Simulation summary

[r2SCAN meta-GGA] Bi2Ga2Te5 in P-3m1: intermediate-to-maximum principal plasma frequency ratio = 1, solar absorption efficiency of a flat surface = 39 %, visible light transmittance of a film 10 nm thick = 14 %, LSPR quality factor −ε′/ε″ (λ = 633 nm) = 0.00, reflectivity R(λ = 633 nm) = 58 %, absolute reflectance anisotropy between polarizations at 633 nm = 4 points
[r2SCAN meta-GGA] Hf1 N1 Zr1 in P3m1, no. 156: intermediate-to-maximum principal plasma frequency ratio = 0.94, solar absorption efficiency of a flat surface = 51 %, visible light transmittance of a film 10 nm thick = 30 %, LSPR quality factor −ε′/ε″ (λ = 633 nm) = 0.00, reflectivity R(λ = 633 nm) = 47 %, absolute reflectance anisotropy between polarizations at 633 nm = 2 points
[r2SCAN meta-GGA] Fe2Ni3 in C2/m: intermediate-to-maximum principal plasma frequency ratio = 1, solar absorption efficiency of a flat surface = 33 %, visible light transmittance of a film 200 nm thick = 0.00 %, LSPR quality factor −ε′/ε″ (λ = 555 nm) = 0.37, reflectivity R(λ = 555 nm) = 64 %, absolute reflectance anisotropy between polarizations at 555 nm = 5 points
[r2SCAN meta-GGA] Zr5Ge3 in P63/mcm: intermediate-to-maximum principal plasma frequency ratio = 0.68, solar absorption efficiency of a flat surface = 48 %, visible light transmittance of a film 10 nm thick = 24 %, LSPR quality factor −ε′/ε″ (λ = 250 nm) = 0.00, reflectivity R(λ = 250 nm) = 40 %, absolute reflectance anisotropy between polarizations at 250 nm = 4 points
[r2SCAN meta-GGA] Ru2 Sc1 Zr1 in Fm-3m, no. 225: intermediate-to-maximum principal plasma frequency ratio = 1, solar absorption efficiency of a flat surface = 45 %, visible light transmittance of a film 10 nm thick = 25 %, LSPR quality factor −ε′/ε″ (λ = 633 nm) = 0.00, reflectivity R(λ = 633 nm) = 51 %, absolute reflectance anisotropy between polarizations at 633 nm = 0 points
[r2SCAN meta-GGA] Mo4 Si3 V1 in I4/mcm, no. 140: intermediate-to-maximum principal plasma frequency ratio = 0.92, solar absorption efficiency of a flat surface = 39 %, visible light transmittance of a film 200 nm thick = 0.00 %, LSPR quality factor −ε′/ε″ (λ = 555 nm) = 0.00, reflectivity R(λ = 555 nm) = 53 %, absolute reflectance anisotropy between polarizations at 555 nm = 3 points
[r2SCAN meta-GGA] NbV2O7 in Pa-3: intermediate-to-maximum principal plasma frequency ratio = 1, solar absorption efficiency of a flat surface = 80 %, visible light transmittance of a film 10 nm thick = 94 %, LSPR quality factor −ε′/ε″ (λ = 633 nm) = 0.00, reflectivity R(λ = 633 nm) = 6 %, absolute reflectance anisotropy between polarizations at 633 nm = 0 points
[r2SCAN meta-GGA] ScNi4P3 in P4/mmm: intermediate-to-maximum principal plasma frequency ratio = 1, solar absorption efficiency of a flat surface = 46 %, visible light transmittance of a film 10 nm thick = 30 %, LSPR quality factor −ε′/ε″ (λ = 633 nm) = 0.00, reflectivity R(λ = 633 nm) = 43 %, absolute reflectance anisotropy between polarizations at 633 nm = 9 points
[r2SCAN meta-GGA] C3 Ta2 Zr1 in P-3m1, no. 164: intermediate-to-maximum principal plasma frequency ratio = 1, solar absorption efficiency of a flat surface = 40 %, visible light transmittance of a film 10 nm thick = 59 %, LSPR quality factor −ε′/ε″ (λ = 633 nm) = 0.72, reflectivity R(λ = 633 nm) = 56 %, absolute reflectance anisotropy between polarizations at 633 nm = 5 points
[r2SCAN meta-GGA] Bi2 Sc3 Se1 in Fddd, no. 70: intermediate-to-maximum principal plasma frequency ratio = 0.99, solar absorption efficiency of a flat surface = 57 %, visible light transmittance of a film 10 nm thick = 33 %, LSPR quality factor −ε′/ε″ (λ = 633 nm) = 0.00, reflectivity R(λ = 633 nm) = 40 %, absolute reflectance anisotropy between polarizations at 633 nm = 4 points
[r2SCAN meta-GGA] Al1 Mn1 Pt2 in I4/mmm, no. 139: intermediate-to-maximum principal plasma frequency ratio = 1, solar absorption efficiency of a flat surface = 38 %, visible light transmittance of a film 10 nm thick = 25 %, LSPR quality factor −ε′/ε″ (λ = 532 nm) = 0.196, reflectivity R(λ = 532 nm) = 56 %, absolute reflectance anisotropy between polarizations at 532 nm = 8 points
[r2SCAN meta-GGA] Sr3GaGe3 in Imm2: intermediate-to-maximum principal plasma frequency ratio = 0.58, solar absorption efficiency of a flat surface = 58 %, visible light transmittance of a film 10 nm thick = 35 %, LSPR quality factor −ε′/ε″ (λ = 633 nm) = 0.00, reflectivity R(λ = 633 nm) = 34 %, absolute reflectance anisotropy between polarizations at 633 nm = 14 points
[r2SCAN+rVV10] Hf1 Ni1 Y1 in P4/nmm, no. 129: intermediate-to-maximum principal plasma frequency ratio = 1, solar absorption efficiency of a flat surface = 50 %, visible light transmittance of a film 10 nm thick = 28 %, LSPR quality factor −ε′/ε″ (λ = 633 nm) = 0.00, reflectivity R(λ = 633 nm) = 49 %, absolute reflectance anisotropy between polarizations at 633 nm = 1 points
[r2SCAN meta-GGA] Ca2PrRh in Pnma: intermediate-to-maximum principal plasma frequency ratio = 0.98, solar absorption efficiency of a flat surface = 44 %, visible light transmittance of a film 10 nm thick = 30 %, LSPR quality factor −ε′/ε″ (λ = 633 nm) = 0.19, reflectivity R(λ = 633 nm) = 55 %, absolute reflectance anisotropy between polarizations at 633 nm = 8 points
[r2SCAN meta-GGA] Au2 Nb1 Ta2 in I4/mmm, no. 139: intermediate-to-maximum principal plasma frequency ratio = 1, solar absorption efficiency of a flat surface = 45 %, visible light transmittance of a film 10 nm thick = 19 %, LSPR quality factor −ε′/ε″ (λ = 633 nm) = 0.00, reflectivity R(λ = 633 nm) = 51 %, absolute reflectance anisotropy between polarizations at 633 nm = 1 points
[r2SCAN meta-GGA] Co5GaB2 in Immm: intermediate-to-maximum principal plasma frequency ratio = 0.89, solar absorption efficiency of a flat surface = 43 %, visible light transmittance of a film 10 nm thick = 26 %, LSPR quality factor −ε′/ε″ (λ = 300 nm) = 0.00, reflectivity R(λ = 300 nm) = 40 %, absolute reflectance anisotropy between polarizations at 300 nm = 10 points
[r2SCAN+rVV10] In3SbTe2 in Immm: intermediate-to-maximum principal plasma frequency ratio = 0.93, solar absorption efficiency of a flat surface = 41 %, visible light transmittance of a film 200 nm thick = 0.00 %, LSPR quality factor −ε′/ε″ (λ = 555 nm) = 0.00, reflectivity R(λ = 555 nm) = 57 %, absolute reflectance anisotropy between polarizations at 555 nm = 1 points
[r2SCAN meta-GGA] Ta4MoFe in P-3m1: intermediate-to-maximum principal plasma frequency ratio = 0.92, solar absorption efficiency of a flat surface = 33 %, visible light transmittance of a film 10 nm thick = 17 %, LSPR quality factor −ε′/ε″ (λ = 633 nm) = 0.26, reflectivity R(λ = 633 nm) = 64 %, absolute reflectance anisotropy between polarizations at 633 nm = 1 points
[r2SCAN meta-GGA] V-phase Sc2AlSi2: intermediate-to-maximum principal plasma frequency ratio = 0.97, solar absorption efficiency of a flat surface = 47 %, visible light transmittance of a film 10 nm thick = 17.8 %, LSPR quality factor −ε′/ε″ (λ = 555 nm) = 0.00, reflectivity R(λ = 555 nm) = 53 %, absolute reflectance anisotropy between polarizations at 555 nm = 8 points
[r2SCAN meta-GGA] Co4 La8 Sr1 in I4/m, no. 87: intermediate-to-maximum principal plasma frequency ratio = 0.70, solar absorption efficiency of a flat surface = 40 %, visible light transmittance of a film 10 nm thick = 24 %, LSPR quality factor −ε′/ε″ (λ = 633 nm) = 0.18, reflectivity R(λ = 633 nm) = 57 %, absolute reflectance anisotropy between polarizations at 633 nm = 8 points
[r2SCAN+rVV10] Hg4 In5 Te1 in C2/m, no. 12: intermediate-to-maximum principal plasma frequency ratio = 0.99, solar absorption efficiency of a flat surface = 20 %, visible light transmittance of a film 10 nm thick = 19 %, LSPR quality factor −ε′/ε″ (λ = 633 nm) = 1.03, reflectivity R(λ = 633 nm) = 78 %, absolute reflectance anisotropy between polarizations at 633 nm = 3 points
[r2SCAN+rVV10] NaIn2Ga in P4/mmm: intermediate-to-maximum principal plasma frequency ratio = 0.96, solar absorption efficiency of a flat surface = 13 %, visible light transmittance of a film 10 nm thick = 19 %, LSPR quality factor −ε′/ε″ (λ = 633 nm) = 2.07, reflectivity R(λ = 633 nm) = 87 %, absolute reflectance anisotropy between polarizations at 633 nm = 1 points
[r2SCAN meta-GGA] C3 Ti1 Zr2 in P-3m1, no. 164: intermediate-to-maximum principal plasma frequency ratio = 0.96, solar absorption efficiency of a flat surface = 51 %, visible light transmittance of a film 200 nm thick = 0.00 %, LSPR quality factor −ε′/ε″ (λ = 555 nm) = 0.00, reflectivity R(λ = 555 nm) = 44 %, absolute reflectance anisotropy between polarizations at 555 nm = 2 points
[r2SCAN+rVV10] Bi1 Te1 Th1 in P4/nmm, no. 129: intermediate-to-maximum principal plasma frequency ratio = 1, solar absorption efficiency of a flat surface = 52 %, visible light transmittance of a film 200 nm thick = 0.00 %, LSPR quality factor −ε′/ε″ (λ = 555 nm) = 0.00, reflectivity R(λ = 555 nm) = 38 %, absolute reflectance anisotropy between polarizations at 555 nm = 10 points
[r2SCAN meta-GGA] Ga3 Pu2 Zn1 in P6/mmm, no. 191: intermediate-to-maximum principal plasma frequency ratio = 0.46, solar absorption efficiency of a flat surface = 47 %, visible light transmittance of a film 10 nm thick = 24 %, LSPR quality factor −ε′/ε″ (λ = 633 nm) = 0.00, reflectivity R(λ = 633 nm) = 50 %, absolute reflectance anisotropy between polarizations at 633 nm = 2 points
[r2SCAN meta-GGA] Pr2AgSi3 in Imm2: intermediate-to-maximum principal plasma frequency ratio = 0.85, solar absorption efficiency of a flat surface = 48 %, visible light transmittance of a film 10 nm thick = 27 %, LSPR quality factor −ε′/ε″ (λ = 300 nm) = 0.096, reflectivity R(λ = 300 nm) = 48 %, absolute reflectance anisotropy between polarizations at 300 nm = 10 points
[r2SCAN meta-GGA] Ga3 Ta1 in I4/mmm, no. 139: intermediate-to-maximum principal plasma frequency ratio = 1, solar absorption efficiency of a flat surface = 48 %, LSPR quality factor −ε′/ε″ (λ = 1064 nm) = 0.00, reflectivity R(λ = 1064 nm) = 49 %, absolute reflectance anisotropy between polarizations at 1064 nm = 5 points
[r2SCAN meta-GGA] Al9 Er1 Ni3 in R32, no. 155: intermediate-to-maximum principal plasma frequency ratio = 1, solar absorption efficiency of a flat surface = 48 %, visible light transmittance of a film 10 nm thick = 18 %, LSPR quality factor −ε′/ε″ (λ = 633 nm) = 0.00, reflectivity R(λ = 633 nm) = 49 %, absolute reflectance anisotropy between polarizations at 633 nm = 5 points
[r2SCAN+rVV10] Bi3 Sb1 Te2 in C2/c, no. 15: intermediate-to-maximum principal plasma frequency ratio = 0.88, solar absorption efficiency of a flat surface = 14 %, visible light transmittance of a film 200 nm thick = 0.00 %, LSPR quality factor −ε′/ε″ (λ = 555 nm) = 2.12, reflectivity R(λ = 555 nm) = 85 %, absolute reflectance anisotropy between polarizations at 555 nm = 2 points
[r2SCAN meta-GGA] Ni9SiSb2 in P-3m1: intermediate-to-maximum principal plasma frequency ratio = 1, solar absorption efficiency of a flat surface = 39 %, visible light transmittance of a film 10 nm thick = 24.8 %, LSPR quality factor −ε′/ε″ (λ = 555 nm) = 0.50, reflectivity R(λ = 555 nm) = 62 %, absolute reflectance anisotropy between polarizations at 555 nm = 0 points
[r2SCAN meta-GGA] B2 N3 Ni2 Pa3 in I4/mmm, no. 139: intermediate-to-maximum principal plasma frequency ratio = 1, solar absorption efficiency of a flat surface = 48 %, visible light transmittance of a film 10 nm thick = 32 %, LSPR quality factor −ε′/ε″ (λ = 633 nm) = 0.0066, reflectivity R(λ = 633 nm) = 51 %, absolute reflectance anisotropy between polarizations at 633 nm = 6 points
[r2SCAN meta-GGA] B4 Ca3 N3 Ni4 in I4/mmm, no. 139: intermediate-to-maximum principal plasma frequency ratio = 1, solar absorption efficiency of a flat surface = 52 %, visible light transmittance of a film 10 nm thick = 34 %, LSPR quality factor −ε′/ε″ (λ = 633 nm) = 0.00, reflectivity R(λ = 633 nm) = 48 %, absolute reflectance anisotropy between polarizations at 633 nm = 6 points